Relaxed structures from a DFT study of interstitial H in amorphous SnO2

They can include metastable forms and reference structures, such as a clean host or a free molecule. Learned potentials proposed many of the starting structures, and made any amorphous part.

A periodic cell (HO104Sn52, charge +1), relaxed in HSE06:
157
Lattice="12.6305 0 0 0 12.6305 0 0 0 12.6305" pbc="T T T"
Sn 2.249 12.436 0.042
O 1.087 1.458 0.097
Sn 12.001 4.655 0.133
Sn 8.566 5.973 0.095
Sn 4.482 6.424 0.149
O 3.763 1.145 0.262
Sn 2.711 2.982 0.318
O 9.772 7.943 0.256
O 5.974 11.757 0.333
Sn 5.727 1.04 0.874
Sn 1.142 7.704 0.934
Sn 8.927 12.113 0.891
O 1.104 4.072 1.002
O 6.766 5.498 0.952
O 5.87 3.038 1.148
O 3.711 4.735 1.136
O 12.207 6.446 1.123
O 4.963 9.639 1.289
O 2.276 9.349 1.372
O 11.317 3.664 1.729
O 9.619 5.834 1.738
O 7.942 10.581 1.731
O 7.652 0.72 1.937
O 4.734 7.056 1.977
Sn 10.727 7.565 2.023
O 12.345 8.882 2.049
O 2.239 11.958 2.077
O 2.548 2.3 2.281
O 10.283 11.739 2.35
O 2.206 7.025 2.424
Sn 6.015 10.964 2.37
O 8.491 3.59 2.518
O 4.973 0.138 2.622
Sn 6.644 4.325 2.609
Sn 1.029 10.385 2.621
Sn 0.592 3.088 2.717
Sn 3.731 8.633 2.766
O 9.213 8.546 2.914
Sn 3.313 5.52 3.008
O 0.284 1.199 3.093
Sn 10.274 4.516 3.248
Sn 3.106 0.734 3.347
O 10.18 1.78 3.438
Sn 9.133 10.464 3.53
Sn 8.282 1.87 3.601
O 5.094 4.901 3.741
Sn 11.322 0.268 3.847
O 2.04 4.254 3.817
O 4.979 9.909 3.823
O 6.47 2.553 3.918
O 7.462 6.048 3.892
O 10.579 6.555 3.891
O 2.151 9.321 3.951
O 12.142 4.107 4.082
O 7.285 11.042 4.069
O 12.527 11.201 4.057
O 3.967 7.214 4.391
Sn 8.866 7.405 4.669
O 4.016 1.896 4.776
Sn 5.781 6.555 4.832
O 1.297 6.577 4.917
O 9.873 11.772 4.929
O 2.379 12.28 4.869
O 9.409 4.111 4.953
O 6.888 8.208 5.242
O 9.296 9.334 5.252
O 7.958 1.213 5.536
Sn 0.877 4.779 5.472
Sn 6.307 10.14 5.552
O 5.419 12.094 5.571
O 11.996 0.694 5.725
Sn 5.912 1.451 5.679
Sn 1.643 8.33 5.654
O 1.3 2.747 5.97
Sn 0.525 11.741 6.069
Sn 3.594 11.558 6.312
O 1.857 10.29 6.372
Sn 3.26 2.754 6.496
O 2.786 4.771 6.525
O 9.005 6.447 6.455
O 12.558 8.236 6.532
O 5.312 3.083 6.708
O 5.558 5.856 6.665
O 4.705 9.85 6.722
Sn 9.651 10.723 6.734
O 12.076 4.426 6.848
Sn 10.031 4.489 6.773
O 11.654 10.789 7.015
O 3.775 0.804 7.103
O 10.451 2.463 7.081
Sn 12.463 2.086 7.201
O 2.879 7.889 7.196
O 7.563 10.573 7.158
O 8.206 3.611 7.399
Sn 8.734 1.55 7.47
O 1.088 0.381 7.592
Sn 3.747 6.139 7.648
O 10.034 8.867 7.72
O 6.786 1.134 7.785
Sn 6.432 4.315 7.983
O 9.539 12.377 7.998
Sn 11.999 9.088 8.162
Sn 8.862 7.26 8.298
O 3.155 11.192 8.319
O 2.652 2.582 8.487
Sn 3.834 9.29 8.523
O 10.113 5.563 8.585
O 4.591 4.677 8.757
Sn 2.776 0.487 8.86
O 7.312 5.903 8.934
O 4.71 7.486 8.877
O 7.318 8.405 8.916
O 12.387 2.428 9.113
O 12.532 7.37 9.217
Sn 7.184 10.389 9.224
O 2.398 5.73 9.286
O 12.581 10.287 9.592
Sn 6.228 1.199 9.726
O 9.159 1.707 9.659
O 6.498 3.205 9.729
O 5.226 10.182 9.729
O 9.188 10.345 9.709
Sn 3.085 3.911 9.858
O 2.408 8.812 9.88
O 4.39 0.75 9.953
O 7.42 12.243 9.985
Sn 11.146 6.228 10.129
O 9.881 7.757 10.085
Sn 6.221 7.154 10.169
Sn 9.516 12.292 10.223
O 1.675 0.224 10.501
Sn 1.514 7.05 10.466
O 11.47 0.128 10.711
Sn 0.291 1.724 10.846
Sn 1.304 10.147 10.989
O 1.678 3.284 11.101
O 0.14 5.591 11.096
O 5.496 5.559 11.27
O 7.132 9.822 11.314
H 11.787 12.075 11.332
Sn 9.486 2.667 11.354
O 4.14 3.425 11.484
O 7.752 7.256 11.483
Sn 9.005 9.093 11.462
O 5.007 8.059 11.616
O 6.507 1.654 11.721
O 11.413 2.938 11.669
O 10.283 5.315 11.719
O 3.223 10.86 11.71
Sn 6.144 3.675 11.774
O 0.585 8.393 11.753
O 8.161 3.993 11.922
Sn 5.166 10.092 11.926
O 9.241 0.859 12.113
O 9.663 10.973 12.06
O 2.538 6.743 12.21
O 0.639 11.229 12.499

A periodic cell (HO104Sn52, charge +1), relaxed in r2SCAN:
157
Lattice="12.6305 0 0 0 12.6305 0 0 0 12.6305" pbc="T T T"
Sn 12.021 4.597 0.122
Sn 8.623 5.917 0.131
O 1.115 1.346 0.182
Sn 4.434 6.479 0.194
Sn 8.144 11.769 0.248
O 3.792 1.147 0.255
Sn 2.701 2.931 0.303
O 9.79 7.706 0.29
O 6.092 11.874 0.26
O 0.544 11.201 0.408
Sn 5.688 1.131 0.948
Sn 1.115 7.732 0.884
O 1.14 4.064 0.995
O 6.818 5.513 0.979
O 5.823 3.115 1.155
O 3.691 4.804 1.152
O 12.263 6.362 1.178
O 2.323 9.334 1.313
O 5.008 9.785 1.394
H 10.805 11.205 1.446
O 7.599 0.635 1.823
O 11.395 3.573 1.755
O 9.677 5.691 1.792
O 7.912 10.548 1.776
O 4.818 7.144 1.997
O 12.313 8.86 2.034
Sn 10.774 7.448 2.074
O 2.38 11.935 2.096
O 2.627 2.37 2.286
O 10.467 11.583 2.279
O 2.241 7.04 2.362
O 8.5 3.487 2.478
Sn 1.029 10.423 2.467
Sn 6.674 4.335 2.642
Sn 5.995 11.04 2.575
O 4.972 0.179 2.675
Sn 0.644 3.11 2.744
O 9.186 8.46 2.85
Sn 3.723 8.664 2.76
Sn 3.266 5.525 3.06
O 0.48 1.198 3.232
Sn 10.29 4.391 3.264
Sn 2.994 0.76 3.38
O 10.22 1.697 3.39
Sn 9.182 10.406 3.424
Sn 8.281 1.727 3.472
Sn 11.431 0.247 3.848
O 6.466 2.49 3.849
O 5.074 4.894 3.762
O 2.033 4.215 3.891
O 7.453 5.997 3.902
O 10.613 6.507 3.949
O 2.143 9.368 3.903
O 4.972 9.911 3.954
O 12.609 11.188 4.025
O 7.362 11.023 4.127
O 12.128 4.029 4.153
O 3.95 7.241 4.41
Sn 8.881 7.362 4.652
O 3.966 1.914 4.792
Sn 5.764 6.547 4.846
O 1.373 6.554 4.819
O 9.906 11.764 4.797
O 9.365 4.081 4.952
O 2.406 12.276 4.957
O 9.386 9.305 5.168
O 6.936 8.175 5.261
O 7.979 1.189 5.465
Sn 0.837 4.816 5.531
Sn 5.904 1.481 5.638
Sn 1.748 8.304 5.602
Sn 6.345 10.102 5.596
O 5.469 12.1 5.568
O 12.017 0.583 5.769
Sn 0.632 11.652 6.029
O 1.212 2.762 6.079
O 12.621 8.196 6.444
O 1.983 10.236 6.443
Sn 3.682 11.564 6.38
Sn 3.224 2.755 6.542
O 8.989 6.435 6.457
O 2.76 4.773 6.561
Sn 9.735 10.699 6.612
O 5.31 3.109 6.686
Sn 10.063 4.542 6.74
O 5.555 5.87 6.697
O 12.043 4.78 6.907
O 4.833 9.864 6.867
O 11.719 10.711 6.941
O 10.533 2.506 7.02
O 7.67 10.577 7.13
O 3.806 0.84 7.157
O 2.969 7.883 7.153
Sn 12.486 1.891 7.288
Sn 8.759 1.625 7.352
O 8.214 3.638 7.365
O 1.126 0.26 7.647
O 6.829 1.153 7.749
Sn 3.729 6.141 7.71
O 9.999 8.854 7.683
O 9.647 12.423 7.843
Sn 6.418 4.33 7.971
Sn 11.992 8.979 8.09
Sn 8.865 7.237 8.312
O 3.346 11.252 8.383
O 2.557 2.571 8.526
O 10.037 5.501 8.622
Sn 3.829 9.312 8.637
O 4.558 4.637 8.783
Sn 2.797 0.473 8.946
O 7.29 5.938 8.927
O 4.732 7.5 8.932
O 12.526 7.29 9.131
O 7.431 8.467 9.095
O 12.26 2.232 9.192
Sn 7.279 10.465 9.16
O 2.379 5.801 9.344
O 9.234 1.737 9.602
O 12.115 10.218 9.587
Sn 6.263 1.234 9.707
O 6.555 3.243 9.736
O 2.277 8.929 9.744
O 9.234 10.423 9.806
Sn 2.971 3.945 9.884
O 5.412 10.123 9.862
O 7.486 12.289 9.948
Sn 9.771 12.371 9.923
O 4.413 0.87 10.007
Sn 11.201 6.108 10.094
O 9.978 7.706 10.057
Sn 6.223 7.161 10.205
Sn 1.483 7.288 10.433
O 1.693 0.164 10.586
O 11.579 12.483 10.82
Sn 0.222 1.551 10.953
O 1.597 3.192 11.121
O 0.198 5.605 11.119
O 5.47 5.599 11.308
Sn 9.389 2.496 11.435
O 4.099 3.463 11.482
O 7.785 7.24 11.485
Sn 9.119 8.905 11.459
Sn 12.172 10.455 11.499
O 6.584 1.683 11.746
O 10.311 5.225 11.704
O 5.115 8.119 11.707
O 7.469 10.102 11.733
O 11.331 2.769 11.767
Sn 6.118 3.71 11.773
O 0.301 8.481 11.779
O 3.453 10.975 11.762
O 9.238 0.494 11.941
O 8.163 3.931 11.987
Sn 5.192 10.134 12.004
O 2.507 6.895 12.168
O 10.277 10.379 12.293
Sn 2.32 12.315 12.626

A periodic cell (HO104Sn52, charge +1), relaxed in HSE06:
157
Lattice="12.6305 0 0 0 12.6305 0 0 0 12.6305" pbc="T T T"
Sn 12.005 4.606 0.131
Sn 8.627 5.919 0.133
O 1.114 1.336 0.157
Sn 4.408 6.473 0.163
Sn 8.082 11.8 0.246
O 3.776 1.157 0.26
Sn 2.682 2.925 0.291
O 9.761 7.713 0.308
O 6.058 11.88 0.251
O 0.57 11.181 0.388
Sn 5.667 1.139 0.943
Sn 1.116 7.73 0.894
O 1.117 4.039 0.984
O 6.859 5.521 0.998
O 5.84 3.121 1.135
O 3.674 4.798 1.127
O 12.253 6.378 1.166
O 2.328 9.32 1.34
O 5.021 9.771 1.393
H 10.759 11.174 1.444
O 7.575 0.674 1.795
O 11.39 3.596 1.769
O 9.692 5.698 1.786
O 7.898 10.607 1.794
O 4.784 7.133 1.954
O 12.327 8.853 2.041
Sn 10.768 7.463 2.068
O 2.354 11.946 2.097
O 2.605 2.357 2.281
O 10.485 11.527 2.308
O 2.227 7.021 2.369
O 8.508 3.506 2.519
Sn 1.04 10.413 2.478
Sn 6.689 4.339 2.624
Sn 5.973 11.03 2.582
O 4.96 0.165 2.658
Sn 0.642 3.12 2.745
Sn 3.72 8.642 2.766
O 9.198 8.481 2.865
Sn 3.288 5.519 3.028
O 0.447 1.22 3.231
Sn 10.302 4.432 3.273
Sn 2.989 0.76 3.378
O 10.192 1.637 3.358
Sn 9.165 10.412 3.438
Sn 8.271 1.734 3.458
O 5.098 4.901 3.725
Sn 11.43 0.236 3.848
O 6.458 2.476 3.831
O 2.041 4.239 3.873
O 7.463 6.007 3.921
O 10.597 6.531 3.936
O 2.143 9.341 3.911
O 4.965 9.899 3.949
O 0 11.201 4.025
O 12.149 4.062 4.138
O 7.34 11.009 4.131
O 3.977 7.213 4.373
Sn 8.876 7.373 4.659
O 3.959 1.908 4.798
Sn 5.773 6.532 4.848
O 9.91 11.747 4.807
O 1.38 6.562 4.876
O 9.412 4.093 4.963
O 2.411 12.282 4.953
O 9.352 9.31 5.181
O 6.918 8.173 5.264
O 7.972 1.222 5.459
Sn 0.852 4.815 5.53
Sn 5.902 1.487 5.617
Sn 1.745 8.313 5.624
Sn 6.339 10.095 5.599
O 5.465 12.111 5.572
O 12.022 0.583 5.762
Sn 0.629 11.653 6.032
O 1.216 2.771 6.096
O 1.989 10.253 6.423
Sn 3.679 11.573 6.378
O 9.011 6.456 6.465
O 0.008 8.23 6.48
Sn 3.228 2.749 6.551
O 2.766 4.76 6.58
Sn 9.732 10.7 6.615
O 5.314 3.09 6.69
O 5.545 5.845 6.685
Sn 10.075 4.548 6.753
O 12.044 4.78 6.886
O 4.833 9.885 6.864
O 11.711 10.721 6.945
O 10.533 2.506 7.044
O 3.004 7.883 7.137
O 7.665 10.567 7.136
O 3.785 0.833 7.155
Sn 8.758 1.632 7.345
Sn 12.487 1.886 7.281
O 8.22 3.647 7.371
O 1.127 0.262 7.633
Sn 3.733 6.138 7.714
O 9.999 8.868 7.699
O 6.844 1.167 7.755
O 9.624 12.422 7.845
Sn 6.418 4.325 7.97
Sn 11.98 8.994 8.108
Sn 8.871 7.241 8.318
O 3.342 11.242 8.375
O 2.585 2.564 8.53
O 10.054 5.527 8.623
Sn 3.848 9.309 8.633
O 4.563 4.642 8.784
Sn 2.797 0.462 8.941
O 7.287 5.944 8.911
O 4.757 7.499 8.918
O 7.443 8.465 9.103
O 12.29 2.22 9.18
O 12.517 7.308 9.155
Sn 7.286 10.461 9.157
O 2.394 5.8 9.36
O 9.237 1.727 9.62
O 12.171 10.213 9.596
Sn 6.263 1.226 9.697
O 6.544 3.232 9.728
O 2.318 8.893 9.741
O 9.224 10.434 9.825
Sn 2.974 3.94 9.879
O 5.427 10.117 9.866
O 7.476 12.282 9.937
Sn 9.761 12.373 9.924
O 4.422 0.851 9.976
Sn 11.194 6.127 10.11
O 9.972 7.717 10.068
Sn 6.234 7.155 10.203
Sn 1.48 7.287 10.436
O 1.697 0.174 10.576
O 11.563 12.488 10.81
Sn 0.22 1.547 10.942
O 1.605 3.183 11.112
O 0.178 5.605 11.124
O 5.498 5.595 11.328
Sn 9.394 2.478 11.443
O 4.095 3.471 11.477
O 7.793 7.237 11.479
Sn 9.118 8.912 11.473
Sn 12.182 10.443 11.501
O 6.556 1.672 11.735
O 10.306 5.241 11.711
O 5.118 8.112 11.695
O 11.323 2.772 11.766
Sn 6.119 3.692 11.755
O 0.328 8.479 11.787
O 7.48 10.109 11.765
O 3.459 10.977 11.79
O 9.216 0.479 11.945
O 8.167 3.906 11.979
Sn 5.183 10.122 12.008
O 2.499 6.899 12.167
O 10.322 10.34 12.282
Sn 2.312 12.314 12.623

A periodic cell (HO104Sn52, charge +1), relaxed in r2SCAN:
157
Lattice="12.6305 0 0 0 12.6305 0 0 0 12.6305" pbc="T T T"
O 1.043 1.383 0.097
Sn 11.999 4.648 0.114
Sn 8.552 5.971 0.092
Sn 2.282 12.444 0.055
O 3.771 1.157 0.246
Sn 4.485 6.431 0.18
Sn 2.701 2.991 0.314
O 9.787 7.914 0.252
O 5.962 11.769 0.319
Sn 5.731 1.055 0.903
O 6.718 5.504 0.942
Sn 1.119 7.752 0.882
Sn 8.91 12.12 0.88
O 1.097 4.072 0.995
O 12.212 6.448 1.111
O 5.815 3.054 1.17
O 3.686 4.758 1.161
O 4.923 9.666 1.287
O 2.227 9.407 1.358
O 11.309 3.642 1.714
O 9.604 5.811 1.742
O 7.932 10.562 1.711
O 7.62 0.7 1.972
O 4.76 7.076 2.016
Sn 10.721 7.54 2.034
O 12.311 8.89 2.052
O 2.204 11.954 2.067
O 2.527 2.295 2.259
O 10.295 11.734 2.333
O 2.206 7.073 2.379
Sn 6.01 10.977 2.377
O 8.454 3.571 2.479
O 4.938 0.138 2.63
Sn 6.605 4.332 2.629
Sn 0.563 3.071 2.709
Sn 0.994 10.378 2.664
Sn 3.715 8.652 2.751
O 9.168 8.511 2.893
Sn 3.249 5.541 3.042
O 0.3 1.168 3.12
Sn 10.239 4.474 3.236
Sn 3.064 0.737 3.354
O 10.179 1.796 3.41
Sn 9.132 10.449 3.505
Sn 8.272 1.882 3.636
O 2.002 4.218 3.817
O 5.034 4.893 3.772
O 4.973 9.909 3.83
Sn 11.297 0.266 3.857
O 6.446 2.56 3.943
O 7.425 6.021 3.88
O 10.57 6.523 3.91
O 2.158 9.341 3.961
O 12.095 4.065 4.097
O 7.287 11.053 4.064
O 12.482 11.177 4.087
O 3.917 7.237 4.422
Sn 8.843 7.39 4.664
O 3.987 1.894 4.769
O 1.315 6.549 4.827
Sn 5.743 6.554 4.834
O 9.34 4.056 4.934
O 9.837 11.789 4.914
O 2.34 12.251 4.867
O 6.883 8.195 5.244
O 9.294 9.33 5.232
Sn 0.836 4.774 5.469
Sn 6.309 10.137 5.547
O 7.947 1.183 5.554
Sn 1.649 8.293 5.633
O 5.4 12.075 5.554
O 11.968 0.677 5.745
Sn 5.893 1.435 5.707
O 1.266 2.73 5.963
Sn 0.512 11.725 6.082
Sn 3.577 11.533 6.306
O 8.958 6.412 6.444
O 1.835 10.252 6.397
Sn 3.232 2.749 6.491
O 2.753 4.77 6.51
O 12.53 8.153 6.464
O 5.283 3.086 6.709
O 5.546 5.861 6.681
O 4.697 9.818 6.707
Sn 9.628 10.73 6.722
Sn 9.993 4.479 6.754
O 12.045 4.461 6.857
O 11.633 10.735 6.96
O 3.774 0.788 7.098
O 10.434 2.461 7.069
Sn 12.44 2.069 7.214
O 2.854 7.87 7.2
O 7.553 10.591 7.157
O 8.173 3.596 7.391
Sn 8.719 1.539 7.503
O 1.076 0.357 7.618
Sn 3.722 6.123 7.654
O 9.996 8.834 7.681
O 6.752 1.104 7.793
Sn 6.405 4.308 7.992
O 9.571 12.374 7.991
Sn 11.971 9.031 8.095
Sn 8.83 7.244 8.298
O 3.148 11.18 8.325
O 2.635 2.557 8.487
Sn 3.853 9.281 8.509
O 10.077 5.534 8.581
O 4.553 4.656 8.766
Sn 2.778 0.477 8.872
O 4.687 7.473 8.892
O 7.288 8.421 8.904
O 7.294 5.896 8.953
O 12.428 2.466 9.116
O 12.528 7.349 9.177
Sn 7.209 10.414 9.248
O 2.353 5.729 9.274
O 12.514 10.301 9.495
O 9.135 1.727 9.644
O 6.481 3.2 9.739
O 5.22 10.209 9.745
O 9.224 10.334 9.708
Sn 6.236 1.182 9.758
O 2.399 8.842 9.832
Sn 3.024 3.905 9.866
O 4.379 0.727 10
O 7.474 12.256 10.014
Sn 11.144 6.202 10.105
O 9.879 7.742 10.073
Sn 6.208 7.168 10.18
Sn 9.65 12.282 10.246
O 1.65 0.035 10.507
Sn 1.508 7.089 10.452
O 11.497 0.094 10.794
Sn 0.183 1.608 10.843
Sn 1.294 10.258 10.825
O 1.648 3.186 11.103
O 0.154 5.603 11.091
Sn 9.471 2.68 11.345
O 5.461 5.574 11.257
O 7.141 9.827 11.323
O 4.115 3.445 11.488
O 7.74 7.272 11.491
Sn 9.027 9.093 11.467
O 4.985 8.076 11.628
O 6.505 1.67 11.747
O 11.406 2.945 11.662
O 10.273 5.304 11.708
O 0.589 8.489 11.698
O 3.144 10.832 11.745
Sn 6.122 3.695 11.783
O 8.137 4.011 11.93
Sn 5.166 10.102 11.921
O 9.216 0.88 12.13
O 9.692 10.949 12.094
O 2.526 6.768 12.201
H 12.369 11.711 12.163
O 0.519 11.203 12.508

A periodic cell (HO104Sn52, charge +1), relaxed in HSE06:
157
Lattice="12.6305 0 0 0 12.6305 0 0 0 12.6305" pbc="T T T"
Sn 2.263 12.447 0.041
O 1.042 1.389 0.077
Sn 11.983 4.656 0.121
Sn 8.552 5.963 0.096
Sn 4.454 6.42 0.148
O 3.754 1.155 0.249
Sn 2.683 2.982 0.301
O 9.767 7.932 0.262
O 5.925 11.756 0.322
Sn 5.719 1.044 0.885
Sn 1.119 7.75 0.905
Sn 8.908 12.111 0.894
O 1.077 4.051 0.985
O 6.754 5.491 0.956
O 3.674 4.744 1.136
O 12.204 6.465 1.101
O 5.84 3.041 1.152
O 4.928 9.645 1.28
O 2.233 9.393 1.389
O 11.303 3.67 1.728
O 9.61 5.825 1.739
O 7.909 10.58 1.731
O 7.615 0.705 1.953
O 4.732 7.059 1.968
Sn 10.715 7.556 2.027
O 12.324 8.893 2.059
O 2.173 11.959 2.053
O 2.512 2.283 2.257
O 2.202 7.051 2.387
Sn 5.99 10.965 2.371
O 10.266 11.735 2.355
O 8.466 3.583 2.521
O 4.929 0.128 2.611
Sn 6.62 4.322 2.611
Sn 0.562 3.082 2.709
Sn 1.015 10.367 2.697
Sn 3.719 8.628 2.753
O 9.197 8.541 2.914
Sn 3.28 5.531 3.01
O 0.262 1.193 3.11
Sn 10.25 4.508 3.248
Sn 3.071 0.734 3.343
O 10.157 1.776 3.432
Sn 9.11 10.46 3.525
Sn 8.259 1.869 3.617
O 5.066 4.898 3.736
O 2.016 4.242 3.801
O 4.964 9.9 3.814
Sn 11.294 0.266 3.862
O 6.443 2.544 3.925
O 7.441 6.041 3.895
O 10.56 6.55 3.895
O 2.158 9.305 3.975
O 12.12 4.098 4.082
O 7.264 11.043 4.07
O 12.497 11.194 4.089
O 3.949 7.208 4.381
Sn 8.844 7.402 4.67
O 3.988 1.883 4.774
Sn 5.759 6.543 4.835
O 2.361 12.245 4.843
O 1.314 6.556 4.891
O 9.843 11.775 4.925
O 9.387 4.097 4.952
O 6.865 8.199 5.246
O 9.26 9.337 5.25
O 7.941 1.212 5.549
Sn 0.858 4.767 5.466
Sn 6.302 10.135 5.555
O 5.4 12.082 5.569
O 11.976 0.685 5.74
Sn 5.895 1.438 5.691
Sn 1.643 8.301 5.661
O 1.28 2.736 5.968
Sn 0.501 11.73 6.092
Sn 3.572 11.542 6.303
O 1.835 10.274 6.376
Sn 3.241 2.741 6.495
O 2.762 4.757 6.531
O 8.981 6.439 6.454
O 12.542 8.187 6.503
O 5.289 3.07 6.711
O 5.537 5.839 6.667
O 4.69 9.836 6.705
Sn 9.62 10.73 6.73
O 12.055 4.429 6.839
Sn 10.007 4.481 6.772
O 11.624 10.748 6.976
O 3.754 0.783 7.094
O 10.433 2.463 7.094
Sn 12.444 2.083 7.203
O 2.882 7.87 7.19
O 7.543 10.574 7.17
O 8.182 3.604 7.402
Sn 8.719 1.541 7.501
O 1.08 0.365 7.6
Sn 3.731 6.118 7.657
O 9.998 8.854 7.706
O 6.766 1.12 7.794
Sn 6.408 4.3 7.993
O 9.545 12.371 7.989
Sn 11.963 9.052 8.118
Sn 8.836 7.252 8.3
O 3.149 11.172 8.319
O 2.661 2.554 8.487
Sn 3.861 9.279 8.508
O 10.095 5.558 8.58
O 4.561 4.658 8.768
Sn 2.775 0.471 8.864
O 7.289 5.901 8.934
O 4.71 7.474 8.876
O 7.305 8.417 8.928
O 12.45 2.448 9.103
O 12.514 7.371 9.21
O 2.374 5.73 9.294
Sn 7.208 10.407 9.255
O 12.569 10.299 9.494
Sn 6.236 1.175 9.744
O 9.133 1.712 9.657
O 6.474 3.19 9.735
O 5.223 10.193 9.748
O 9.213 10.343 9.731
O 2.414 8.814 9.834
Sn 3.033 3.897 9.861
O 4.391 0.712 9.962
O 7.465 12.249 10.002
Sn 11.131 6.22 10.122
O 9.867 7.748 10.081
Sn 6.216 7.156 10.178
Sn 9.633 12.284 10.255
O 1.659 0.084 10.497
Sn 1.498 7.074 10.458
O 11.473 0.116 10.801
Sn 0.181 1.614 10.834
Sn 1.32 10.217 10.838
O 1.654 3.194 11.095
O 0.134 5.609 11.095
O 5.484 5.565 11.275
O 7.131 9.818 11.328
Sn 9.468 2.651 11.356
O 4.114 3.446 11.484
O 7.742 7.257 11.492
Sn 9.009 9.091 11.474
O 4.986 8.061 11.613
O 6.483 1.656 11.733
O 11.391 2.958 11.656
O 10.272 5.329 11.721
O 0.616 8.481 11.716
O 3.134 10.832 11.744
Sn 6.125 3.677 11.772
O 8.145 3.992 11.916
Sn 5.164 10.083 11.922
O 9.197 0.865 12.139
O 9.659 10.945 12.104
H 12.378 11.725 12.07
O 2.514 6.767 12.202
O 0.516 11.22 12.444

A periodic cell (HO104Sn52, charge -1), relaxed in r2SCAN:
157
Lattice="12.6305 0 0 0 12.6305 0 0 0 12.6305" pbc="T T T"
Sn 12.054 4.608 0.054
O 1.111 1.322 0.178
Sn 8.566 5.879 0.161
Sn 4.417 6.412 0.158
O 3.799 1.105 0.281
Sn 2.708 2.888 0.295
O 0.558 11.168 0.4
O 6.114 11.744 0.443
O 9.556 7.726 0.527
Sn 5.762 1.022 0.892
Sn 1.118 7.712 0.88
Sn 9.039 12.003 0.89
O 1.16 4.06 0.97
O 6.79 5.51 1.035
O 3.707 4.73 1.147
O 12.225 6.367 1.114
O 5.893 3.03 1.157
O 2.344 9.302 1.302
O 5.078 9.615 1.38
O 11.428 3.567 1.708
O 8.082 10.458 1.726
O 9.698 5.62 1.786
O 7.712 0.593 2.018
O 4.714 7.044 2
O 12.312 8.808 2.048
Sn 10.768 7.387 2.139
O 2.411 11.905 2.069
O 2.606 2.32 2.287
O 2.167 7.005 2.389
Sn 1.012 10.419 2.406
Sn 6.119 10.981 2.436
O 10.351 11.725 2.407
O 8.458 3.478 2.488
O 5.053 0.165 2.698
Sn 0.632 3.065 2.71
Sn 6.632 4.3 2.669
Sn 3.753 8.673 2.745
Sn 3.239 5.503 3.023
O 9.251 8.436 3.021
O 0.379 1.156 3.129
Sn 10.279 4.292 3.247
Sn 3.127 0.71 3.325
O 10.215 1.8 3.502
Sn 8.272 1.786 3.602
Sn 9.251 10.366 3.584
Sn 11.369 0.254 3.836
O 5.036 4.908 3.778
O 2.007 4.188 3.876
O 2.155 9.376 3.867
O 5.047 9.908 3.894
O 6.464 2.548 3.966
O 7.44 5.976 3.966
O 10.609 6.418 3.982
O 12.574 11.16 3.963
O 12.113 3.969 4.145
O 7.397 10.969 4.101
O 3.93 7.287 4.419
O 3.962 1.899 4.79
O 1.344 6.513 4.816
Sn 8.905 7.295 4.751
Sn 5.737 6.56 4.865
O 2.439 12.254 4.897
O 9.331 4.037 4.95
O 9.935 11.719 4.965
O 6.951 8.146 5.321
O 9.406 9.236 5.353
O 7.956 1.116 5.514
Sn 0.78 4.788 5.522
Sn 1.804 8.266 5.534
Sn 6.378 10.102 5.606
O 5.479 12.072 5.58
O 12.076 0.564 5.703
Sn 5.878 1.45 5.706
Sn 0.656 11.612 5.909
O 1.142 2.761 6.112
O 0.032 8.276 6.368
O 1.998 10.212 6.395
Sn 3.682 11.53 6.358
Sn 3.174 2.73 6.527
O 2.715 4.745 6.555
O 9.093 6.341 6.566
O 5.253 3.101 6.694
O 5.513 5.84 6.696
Sn 10.035 4.383 6.769
O 4.8 9.812 6.8
Sn 9.749 10.682 6.785
O 11.949 4.889 6.88
O 11.777 10.769 6.947
O 10.515 2.373 6.956
O 3.792 0.817 7.135
O 2.974 7.837 7.117
O 7.659 10.555 7.204
Sn 12.461 1.77 7.289
Sn 8.73 1.517 7.415
O 8.181 3.554 7.36
O 1.145 0.2 7.584
O 6.752 1.133 7.729
Sn 3.692 6.1 7.725
O 10.13 8.955 7.95
Sn 6.376 4.29 7.959
O 9.639 12.39 8
Sn 12.218 9.095 8.059
Sn 8.932 7.207 8.385
O 3.323 11.215 8.35
O 2.494 2.529 8.506
Sn 3.834 9.266 8.605
O 4.515 4.59 8.784
Sn 2.747 0.422 8.92
O 7.283 5.835 8.926
O 4.717 7.438 8.94
O 10.26 4.533 9.04
O 7.405 8.394 8.973
O 12.515 7.335 9.051
O 12.175 2.075 9.184
O 2.334 5.752 9.338
Sn 7.27 10.376 9.302
O 9.109 1.78 9.57
O 2.214 8.848 9.611
O 12.268 10.298 9.603
Sn 6.194 1.187 9.698
O 6.507 3.183 9.693
O 5.325 10.081 9.796
Sn 2.939 3.892 9.875
H 10.438 8.873 9.89
O 7.412 12.275 9.878
O 4.329 0.876 9.987
Sn 11.037 6.274 9.95
O 9.208 10.462 10.012
Sn 6.251 7.119 10.193
Sn 9.58 12.463 10.176
Sn 1.426 7.247 10.423
O 1.657 0.138 10.579
Sn 9.688 3.4 10.591
O 10.521 8.33 10.704
O 11.495 12.467 10.946
Sn 0.163 1.504 10.981
O 0.058 5.705 11.028
O 1.561 3.167 11.111
O 5.524 5.546 11.319
O 7.939 7.175 11.341
O 4.083 3.456 11.476
O 7.194 9.87 11.491
Sn 12.093 10.42 11.531
O 11.357 2.91 11.623
O 6.442 1.627 11.702
Sn 6.143 3.636 11.743
O 10.27 5.314 11.665
O 5.096 8.035 11.69
O 8.15 4.038 11.767
O 0.4 8.525 11.797
Sn 8.954 9.043 11.811
O 3.47 10.938 11.753
O 9.067 0.525 12.004
Sn 5.21 10.092 12.015
O 2.478 6.812 12.153
O 10.25 10.46 12.519
Sn 2.326 12.285 12.601
